Simulation summary

SnSiGe2 (R3m), -3% biaxial strain in the (0001) plane by AM05 -> calculated band gap 0.0 eV